Simulation summary

r2SCAN+rVV10 shifted to the HSE06 gap run on rhombohedral Ho₂SiI₂ in R-3m, rhombohedral finished: refractive index at 589 nm (E ⊥ c) = 1.84, refractive index along the c axis at 589 nm = 3.29